{"formula": "ordered Ta0.75Nb0.25W", "sg": "No. 65", "xc": "r²SCAN", "formation energy from the elements [eV per atom]": -0.08}
{"formula": "Ag2HgSiSSe3", "sg": "No. 8", "xc": "TPSS", "remark": "doubtful: it includes the strain energy of another functional's geometry", "formation energy from the elements [eV per atom]": -0.23}
{"formula": "TiAuSi2 (titanium gold silicide)", "sg": "No. 123", "xc": "r2SCAN+SOC", "formation energy from the elements [eV per atom]": -0.20}
{"formula": "Ba2BN2H", "sg": "No. 166", "xc": "PET-MAD-S 1.6 (machine-learned potential)", "formation energy from the elements [eV per atom]": -1.07}